Task: estimate the r2SCAN result for Bi2 O6 Zn1 Zr1 in R3.
Answer: heat of formation -2.02 eV atom⁻¹